Computed values

PET-OMat-S (machine-learned potential) run on monoclinic NiRu5Nb4 [C2/m] finished: Voigt–Reuss–Hill shear modulus = 80.74 GPa, VRH Young's modulus = 216.6 GPa, Poisson's ratio (Hill) = 0.342, longitudinal sound velocity vl (polycrystalline) = 5.777 km s⁻¹, transverse sound velocity vt of the polycrystalline aggregate = 2.833 km s⁻¹, ΘD (elastic) = 380.4 K
PET-MAD-S 1.6 (machine-learned potential) run on monoclinic GaIn3BNP4 [Cm] finished: Voigt–Reuss–Hill shear modulus = 42.28 GPa, VRH Young's modulus = 108.8 GPa, highest zone-center phonon frequency of the computed cell = 851.9 cm⁻¹, Ga4BNP4–In4BNP4 mixing energy (Cm endmembers as reference) = 52.63 meV/atom, Poisson's ratio (Hill) = 0.287, longitudinal sound velocity vl (polycrystalline) = 5.383 km s⁻¹
SevenNet-l3i5 (machine-learned potential) run on tetragonal AlCoMn2 [P4mm] finished: Voigt–Reuss–Hill shear modulus = 81.02 GPa, VRH Young's modulus = 212.2 GPa, elastic stiffness constant C11 = 246.4 GPa, elastic stiffness constant C12 = 188.4 GPa, elastic stiffness constant C13 = 152.4 GPa, elastic stiffness constant C33 = 213.8 GPa
PET-OMat-S (machine-learned potential) run on rhombohedral HfMgAs2 [R-3m] finished: Voigt–Reuss–Hill shear modulus = 45.08 GPa, VRH Young's modulus = 113.4 GPa, elastic stiffness constant C11 = 144.4 GPa, elastic stiffness constant C12 = 39.38 GPa, elastic stiffness constant C13 = 51.65 GPa, elastic stiffness constant C33 = 127.2 GPa
EAM (force field) run on monoclinic AgAu4 [C2/m] (remark: doubtful) finished: Voigt–Reuss–Hill shear modulus = 30.70 GPa, VRH Young's modulus = 86.47 GPa, elastic stiffness constant C11 = 189.8 GPa, elastic stiffness constant C12 = 134.6 GPa, elastic stiffness constant C13 = 146.6 GPa, elastic stiffness constant C33 = 178.7 GPa
SevenNet-l3i5 (machine-learned potential) run on rhombohedral Ga6PtHf [R-3m] (remark: doubtful: it relaxed to a cell whose proportions differ from the given one's by over 8%) finished: Voigt–Reuss–Hill shear modulus = 15.70 GPa, VRH Young's modulus = 44.31 GPa, elastic stiffness constant C11 = 158.3 GPa, elastic stiffness constant C12 = 85.08 GPa, elastic stiffness constant C13 = 59.53 GPa, elastic stiffness constant C33 = 83.77 GPa
SevenNet-l3i5 (machine-learned potential) run on CaAu2In [P63/mmc] finished: Voigt–Reuss–Hill shear modulus = 18.80 GPa, VRH Young's modulus = 51.38 GPa, elastic stiffness constant C11 = 95.78 GPa, elastic stiffness constant C12 = 64.21 GPa, elastic stiffness constant C13 = 46.04 GPa, elastic stiffness constant C33 = 81.31 GPa
MACE-MPA-0 (machine-learned potential) run on rhombohedral MoVTi2C4 [R3m] finished: Voigt–Reuss–Hill shear modulus = 195.5 GPa, VRH Young's modulus = 483.1 GPa, elastic stiffness constant C11 = 567.0 GPa, elastic stiffness constant C12 = 176.2 GPa, elastic stiffness constant C13 = 191.8 GPa, elastic stiffness constant C33 = 486.9 GPa
MACE-MPA-0 (machine-learned potential) run on tetragonal Ga3PtMg [I4mm] finished: Voigt–Reuss–Hill shear modulus = 20.10 GPa, VRH Young's modulus = 55.24 GPa, elastic stiffness constant C11 = 80.30 GPa, elastic stiffness constant C12 = 66.75 GPa, elastic stiffness constant C13 = 54.89 GPa, elastic stiffness constant C33 = 163.1 GPa
PET-OMAD-S (machine-learned potential) run on Ca3Hg2AsP3 [Cm] finished: Voigt–Reuss–Hill shear modulus = 30.30 GPa, VRH Young's modulus = 76.59 GPa, highest zone-center phonon frequency of the computed cell = 318.3 cm⁻¹, Ca3Hg2As4–Ca3Hg2P4 mixing energy (C2/m endmembers as reference) = 10.85 meV/atom, Poisson's ratio (Hill) = 0.264, longitudinal sound velocity vl (polycrystalline) = 4.025 km s⁻¹
PET-MAD-S 1.6+D3(BJ) (machine-learned potential) run on rhombohedral InCs3F4 [R3m] finished: Voigt–Reuss–Hill shear modulus = 9.34 GPa, VRH Young's modulus = 24.67 GPa, elastic stiffness constant C11 = 36.06 GPa, elastic stiffness constant C12 = 17.94 GPa, elastic stiffness constant C13 = 16.36 GPa, elastic stiffness constant C33 = 33.34 GPa
HSE06 run on trigonal AlAgS2 [P3m1] finished: Voigt–Reuss–Hill shear modulus = 34.55 GPa, VRH Young's modulus = 90.85 GPa, elastic stiffness constant C11 = 132.8 GPa, elastic stiffness constant C12 = 52.48 GPa, elastic stiffness constant C13 = 46.82 GPa, elastic stiffness constant C33 = 182.3 GPa